Q: What does r2SCAN+rVV10 give for monoclinic Re$_{2}$RuZn$_{2}$P$_{3}$ in Pm (remark: the magnetic order is undecided)?
A: The maximum magnetic moment on an individual atom is 0.25 Bohr magnetons, the μ_0M_s is 0.04 T, the magnitude of the spin polarization at the Fermi level is 12 % and the energy advantage of parallel spin alignment over the best alternative arrangement is 0.0 meV per magnetic atom.

Q: What does r2SCAN+rVV10 give for monoclinic AuSbO in P2$_{1}$/m?
A: The total magnetic moment per atom is 0.00 μB per atom.

Task: estimate the r²SCAN result for orthorhombic Y$_{4}$AgGa$_{3}$ in Imma.
Answer: E$_{form}$ -0.64 eV/atom

Q: What does r²SCAN give for trigonal Ca$_{4}$SnBi$_{4}$ in P3m1?
A: The V/N is 33.8 A^3/atom.